Simulation summary

trigonal ordered Ga0.5Al0.5P (space group P3m1) (+1% uniaxial strain along [0001]) was studied in GFN1-xTB (tight binding), where its E_strain equals 0.897 meV/atom and its uniaxial stress (tension positive) equals 1.301 GPa. Within DFT (PBEsol), NaCl-type strontium selenide (+3% biaxial strain in the (001) plane) is found to have an E_strain of 17.08 meV/atom and a half-trace of the in-plane stress tensor (compression negative) of 2.882 GPa.